DFT results

Task: estimate the Boltzmann equation in r2SCAN+rVV10 result for Ge7Se (Cmcm).
Answer: coherence fraction κ_C/(κ_P + κ_C) at 300 K from r2SCAN BTE calculations 1.14 % and mean phonon Γ/ω (r2SCAN, 300 K) 0.6 %

Q: What does r2SCAN give for Ru3W (P63/mmc)?
A: The volume per atom is 14.0 A^3/atom.

Task: estimate the r2SCAN+rVV10 result for Mg3Se4V (Pm-3m).
Answer: magnetic moment per atom 0.00 μB per atom

Task: estimate the r2SCAN result for Be2Ge3O8 (Pmn21).
Answer: D_calc 5.41 g cm⁻³, energy above the lowest-energy combination of other phases 57 meV atom⁻¹ and cohesive energy per atom 5.35 eV atom⁻¹

Task: estimate the r2SCAN+rVV10 result for CsAu (cesium auride) (Fm-3m).
Answer: ΔH_f -0.21 eV atom⁻¹

Q: What does r2SCAN give for the (001) surface of Na4Pd2O (P4/nmm)?
A: The surface energy γ is 0.36 J m-2.

Task: estimate the r2SCAN+rVV10 result for BeLiSb (R3m).
Answer: G-modulus 55 GPa and E 125 GPa

Task: estimate the r2SCAN result for AuCu2Ga8 (P4/mmm).
Answer: G-modulus 34 GPa and E 89 GPa

Task: estimate the r2SCAN result for the AsGa3S3 (10-14) surface (R3m).
Answer: surface energy γ 0.54 J m-2

Q: What does PBEsol give for Ca4TlPb3 (Im-3m)?
A: The magnetic moment per atom is 0.00 μB per atom.

Q: What does r2SCAN give for the Si4Zr5 (101) surface (P41212)?
A: The WF is 4.37 eV.

Task: estimate the r2SCAN result for the SiTc2Ti (311) surface (Fm-3m).
Answer: surface energy γ 2.50 J m-2

Q: What does HSE06 give for KPdF5 (P212121)?
A: The calculated energy gap is 3.63 eV.

Task: estimate the Ziman's formula (on r2SCAN's electron-phonon coupling, with PBEsol's spin-orbit correction) result for Li2NiSn (F-43m) (spin-orbit: if heavy).
Answer: r2SCAN phonon-limited temperature coefficient of resistivity α at 300 K with any correction for spin-orbit coupling 0.376 % per K

Q: What does r2SCAN+U give for F5K2Ni (Pnma)?
A: The maximum local moment m_max is 0.89 Bohr magnetons, the saturation magnetic polarisation J_s is 0.00 T and the lowest energy among non-FM spin configurations, referenced to FM is -9 meV per magnetic atom.

Task: estimate the r2SCAN with the coupling to phonons result for LiLa2Mg16 (R3m).
Answer: γ (r2SCAN) 33.06 mJ/(mol K²)